## bare TiN(100), Mo(CO)6 adsorbed on a full inhibitor layer of butyltrihydroxysilane (bound by Si(nBu)(OH)3 → SiC4H11O3* + ½ H2; 5.6 per nm²), 1.78 nm² cell
r²SCAN+rVV10 results
remark: not checked against measurements
non-dissociative adsorption energy (negative if bound): -0.32 eV

## Cu (111), bare, bis(cyclopentadienyl)nickel adsorbed on a full inhibitor layer of aniline (bound by aniline → C6H6N* + ½ H2; 5.4 per nm²), 1.48 nm² cell
optB88-vdW//r²SCAN+rVV10 results
remark: not checked against measurements
non-dissociative adsorption energy (negative if bound): -0.54 eV

## wurtzite-type CoO(0001) surface with a bridging OH coverage of 5.7 nm⁻² (model of the native oxide of Co), tricarbonyl(trimethylenemethane)ruthenium adsorbed on a full inhibitor layer of (dimethylamino)trimethylsilane (bound by SiMe3(NMe2) + H* → SiC3H9* + C2H7N; 2.8 per nm²), 1.40 nm² cell
rev-vdW-DF2//r²SCAN+rVV10 results
remark: not checked against measurements; this method nearly closes the oxide's gap
non-dissociative adsorption energy (negative if bound): -0.33 eV

## W (110), bare, MoF6 adsorbed on a full inhibitor layer of aniline (bound by aniline → C6H6N* + ½ H2; 2.7 per nm²), 1.48 nm² cell
rev-vdW-DF2//r²SCAN+rVV10 results
remark: not checked against measurements
non-dissociative adsorption energy (negative if bound): -1.82 eV

## amorphous HfO<sub>2</sub> with 6.7 OH per nm², carrying the product of O-H* + MoOF<sub>4</sub> → O-MoOF<sub>3</sub>* + HF, H2 adsorbed, 1.19 nm² cell
HSE06-D3(BJ)//r²SCAN+rVV10 results
remark: not checked against measurements; one patch of a glass that a learned potential made; the precursor's own reaction is doubtful
non-dissociative adsorption energy (negative if bound): -0.11 eV

## Mo (110), bare, bis(acetylacetonato)dicarbonylruthenium adsorbed, 1.54 nm² cell
RPBE//r²SCAN+rVV10 results
remark: not checked against measurements; the adsorbed molecule has a nearly broken bond
non-dissociative adsorption energy (negative if bound): -1.35 eV

## clean C54-TiSi<sub>2</sub>(001), H2 adsorbed on a full inhibitor layer of pyridine (bound by pyridine → C5H4N* + H*; 3.8 per nm²), 1.57 nm² cell
RPBE//r²SCAN+rVV10 results
remark: r2SCAN+rVV10 missed its lab check on layers' densities and losses; the slab has a lower form
non-dissociative adsorption energy (negative if bound): 0.07 eV

## bare Rh(111), bis(ethylcyclopentadienyl)ruthenium adsorbed on a full inhibitor layer of aniline (bound by aniline → C6H6N* + ½ H2; 3.0 per nm²), 0.99 nm² cell
optB88-vdW//r²SCAN+rVV10 results
remark: not checked against measurements; crowded by its periodic images; its electronic state is in doubt; r2SCAN+rVV10's magnetism here may be an artefact
non-dissociative adsorption energy (negative if bound): -1.43 eV

## Ru (10-10), bare, HfCl4 adsorbed on a full inhibitor layer of aniline (bound by aniline → C6H6N* + ½ H2; 3.3 per nm²), less one molecule per cell,, 0.92 nm² cell
optB88-vdW//r²SCAN+rVV10 results
remark: not checked against measurements; its electronic state is in doubt; r2SCAN+rVV10's magnetism here may be an artefact
non-dissociative adsorption energy (negative if bound): -1.60 eV

## amorphous TiO<sub>2</sub> with 4.1 OH per nm², carrying the product of O-H* + MoOCl<sub>4</sub> → O-MoOCl<sub>3</sub>* + HCl, H2 adsorbed, 1.46 nm² cell
optB88-vdW//r²SCAN+rVV10 results
remark: not checked against measurements; one patch of a glass that a learned potential made
non-dissociative adsorption energy (negative if bound): -0.08 eV

## amorphous MoO<sub>3</sub> with 4.1 OH/nm² (native-oxide model for Mo) after O-H* + MoO<sub>2</sub>Br<sub>2</sub> → O-MoO<sub>2</sub>Br* + HBr, H2 adsorbed, 1.46 nm² cell
HSE06-D3(BJ)//r²SCAN+rVV10 results
remark: not checked against measurements; one patch of a glass that a learned potential made; the precursor's own reaction is doubtful
non-dissociative adsorption energy (negative if bound): -0.09 eV

## hydroxylated monoclinic ZrO2(-111), with 4.5 bridging OH per nm², carrying the product of O-H* + RuCpEt(CO)2 → O-RuEt(CO)2* + CpH, H2 adsorbed, 1.33 nm² cell
ωB97M-V//r²SCAN+rVV10 results
remark: not checked against measurements; the reference surface relaxed to a lower form
non-dissociative adsorption energy (negative if bound): -0.10 eV

## Si(100)-(2×1), with one H on each dimer atom, carrying the product of Si-H* + Ru(cymene)(chd) → Si-Ru(cymene)(chd·H)*, H2 adsorbed, 1.18 nm² cell
r²SCAN+rVV10 results
remark: not checked against measurements; the precursor's own reaction is doubtful
non-dissociative adsorption energy (negative if bound): -0.06 eV

## Co (0001), bare, bis(2,4-dimethylpentadienyl)ruthenium adsorbed, 1.47 nm² cell
r²SCAN+rVV10 results
remark: a lower, reacted state exists
non-dissociative adsorption energy (negative if bound): -1.35 eV

## amorphous Si<sub>3</sub>N<sub>4</sub> surface with 4.3 NH<sub>2</sub> nm⁻² and 4.3 NH nm⁻², H2O adsorbed on a full inhibitor layer of 1,2,4-triazole (bound by triazole + NH2* → C2H2N3* + NH3; 3.4 per nm²), 1.16 nm² cell
ωB97M-V//r²SCAN+rVV10 results
remark: r2SCAN+rVV10 missed its lab check on layers' densities and losses; one patch of a glass that a learned potential made; the slab has a lower form
non-dissociative adsorption energy (negative if bound): -0.79 eV

## amorphous-like RuO<sub>2</sub> layer on Ru(0001) with 3.8 surface OH per nm² (modelling Ru's native oxide), bis(ethylcyclopentadienyl)ruthenium adsorbed on a full inhibitor layer of aniline (bound by aniline + OH* → C6H6N* + H2O; 3.8 per nm²), 1.57 nm² cell
r²SCAN+rVV10 results
remark: not checked against measurements; one patch of a glass that a learned potential made
non-dissociative adsorption energy (negative if bound): -0.67 eV